Crystal, Space group, Method, Remark, "Energy of mixing ΔE_mix (reference states: Sn₂Se₃ and Sn₂S₃, both in space group R-3m) [meV atom⁻¹]"
ordered Sn₂Se₁.₅S₁.₅, P2/m, MACE-MPA-0 (machine-learned potential), doubtful: it includes the strain energy of another functional's geometry, 0.081